Simulation summary

Formula	Space group	Case	Method	Remark	Result
KRhSe2	R-3m	+2% uniaxial strain along [0001], other dimensions held	mBJ	-	orientationally averaged effective hole mass (harmonic average) 1.500 m_e
La4PbAsTe2	P2/m	-	MACE-MPA-0 (machine-learned potential)	without LO-TO splitting	ω_max(Γ) 136 1/cm
intermetallic Mn3FePd4	P2/m	(001)-plane biaxial strain: -1%	PBEsol	-	atomic volume 13.9 Å³/atom
V10MnCuSi4 (vanadium manganese copper silicide)	I-42m	under an applied pressure of 10 GPa	BEEF-vdW	-	average DOS within approximately ±0.4 eV of the Fermi level 0.752 states/eV per atom
intermetallic Hf4TiW	Amm2	-	HSE06	-	computed E_gap 0.00 eV
ZnScAlSeTe3	P1	-	PBEsol	-	crystallographic density Dx 4.728 g/cm3; mean nearest-neighbor separation 2.540 Å; unit-cell parameter a 5.831 Å; b lattice parameter 5.883 Å; unit-cell parameter c 7.369 Å; avg. NN distance at the Sc site (4 neighbors) 2.729 Å
SrRh4P3	P4/mmm	-	optB88-vdW	doubtful: it includes the strain energy of another functional's geometry	formation energy -0.84 eV atom⁻¹
Pb5S2SeTe2	I4mm	-	mTASK	-	reflectance R at λ = 589 nm 39.75 %; real part of the complex refractive index at 589 nm 4.349; extinction coefficient k at 589 nm 0.508; real part of the complex refractive index at 193 nm 0.938; extinction coefficient k at 193 nm 1.804
intermetallic LiMgCu12Al2	Imm2	-	PBEsol	-	average DOS within approximately ±0.4 eV of the Fermi level 0.271 states/eV per atom
Ca2LaNbO6 (calcium lanthanum niobium oxide)	C2/m	-	PBEsol	-	average electron effective mass 0.87 m_e
intermetallic Mg4Sc5Ni	P4/mmm	under uniaxial strain of -1% in the [001] direction	HSE06	-	atomic volume 21.9 Å³/atom
GeBi6Te10	R-3m	-	revPBE0	-	computed minimum direct energy gap 1.603 eV